- CaNiC2 (Amm2): r²SCAN formation energy from the elements -0.26 eV/atom
- Ni2PtTe6 (C2/m): r²SCAN+rVV10 mean atomic volume 23.4 Å3/atom
- Ba2PbPaS6 (P21/c): r²SCAN+rVV10 Bader partial charge averaged over Ba sites 1.53 e, Bader partial charge averaged over Pb sites 1.20 e, Bader partial charge averaged over Pa sites 2.30 e, Bader partial charge averaged over S sites -1.09 e
- Zr4AuC3 (P63/mmc): r²SCAN minimum Zr–C interatomic distance 2.27 angstrom, minimum Zr–Au interatomic distance 2.94 angstrom